First-principles data

Formula; Symmetry; Theory; Result
Sc2Ir2B; I4/mmm, no. 139; DFT-r2SCAN; magnetic moment per atom 0.00 μB per atom
MnCoIrSi; F-43m, no. 216; DFT-r2SCAN; E_form -0.57 eV per atom